Ag2InGaO4 (silver indium gallium oxide) (P2/m) (temperature: 300) was studied in Boltzmann equation in the hybrid HSE06, where its mean lattice thermal conductivity at 300 K by the Boltzmann equation in HSE06 equals 13.88 W/(m K), its lattice thermal conductivity in its worst direction at 300 K by the Boltzmann equation in HSE06 equals 9.17 W/(m K), its ratio of the best direction's lattice thermal conductivity to the worst's at 300 K by the Boltzmann equation in HSE06 equals 2.36, its mean width of the phonons, as a share of their frequency, in HSE06 at 300 K equals 2.1 % and its share of the lattice thermal conductivity that is tunnelling between modes in HSE06 at 300 K equals 1.84 %.